MnGeO4(110) slab (Cmmm, No. 65), O termination above Mn, from the bulk band edges; hybrid DFT (HSE06); E_vac − E_VBM 8.86 eV
rock-salt YBi (Fm-3m), (110) surface, ending in half a plane of YBi over YBi; r2SCAN+rVV10; surface relaxation Δz of the outer Y atoms (relative to the slab center, outward positive) -0.31 angstrom; surface relaxation Δz of the outer Bi atoms (relative to the slab center, outward positive) 0.09 angstrom
Sr2LaGaO5 (Fmmm), Sr vacancy, site 8f at 0.25 0.25 0.25; hybrid DFT (HSE06); acceptor ionization energy (0/1-) 0.55 eV; E_CBM - E(0/1-) 4.44 eV; E(1-/2-) - E_VBM 0.67 eV; E_CBM - E(1-/2-) 4.32 eV
IrSb2 (P21/c, No. 14), Te dopant on a Sb site (Te_Sb), site 4e at 0.16 0.64 0.32; r2SCAN with HSE06 band edges (remark: further charges may be stable); PL FWHM (300 K, hole capture, initial charge -1) 0.23 eV
rutile tin dioxide, Cl diffusing interstitially, 1- charge state; hybrid DFT (HSE06); [0 0 1] migration barrier 0.16 eV
La2Y3Ni2(001) slab (C2/m, No. 12), Y termination above Ni; DFT (r2SCAN); surface relaxation Δz of the outer Y atoms (relative to the slab center, outward positive) -0.30 angstrom
Ba2Zn3As2O2 (I4/mmm), (103) surface, ending in half a plane of ZnO over BaZn, from the bulk band edges; hybrid DFT (HSE06); electron affinity (EA) 2.48 eV
Ba(PF6)F (P-1, No. 2), O dopant on a F site (O_F), site 2i at 0.4 0.69 0.25; r2SCAN with HSE06 band edges; unpaired electron count at charge +1 0.00; unpaired electron count at charge 0 1; unpaired electron count at charge -1 0.00